compound	case	theory	remark	E_B(F 1s) (adsorbate-free surface E_vac = 0, calibrated to one experimental line) [eV]
fluorinated monoclinic HfO₂(001) surface with 7.6 bridging F atoms per nm²	F atom (bonded to Mo; F-Mo 1.83 Å) of intact adsorbed MoF6, θ = 0.95 nm⁻²	r2SCAN ΔSCF on r2SCAN+rVV10 geometries	its lab check passed, but had no case like this; one of several forms of this termination; the surface is metastable, as it has a lower form; partly dissociated, with a bond stretched by over 18%; at best metastable, as a reacted form is lower; less sure, as electrons probably drifted into a level that the hole pulls down	691.04